A Zn atom (bonded to 4 O; 3.36 Å from the defect) at interstitial H (charge -1; as H on metal; nearest metals Zn at 1.7 Å, Zn at 1.7 Å, Zn at 1.9 Å, Zn at 3.1 Å and Zn at 3.2 Å) in amorphous indium-zinc oxide (1:5 In:Zn) was studied in r²SCAN (remark: not checked against measurements; a learned potential made the glass; usually not the lowest form at this charge; without the cell's charged background, about 0.2 eV higher per unit of positive charge; with the core hole its sign may differ), where its initial-state Zn 1s binding-energy shift (relative to its element's mean in the defect-free film) equals 0.25 eV and its initial-state Zn 1s binding-energy shift (relative to the same atom without the defect) equals 0.19 eV.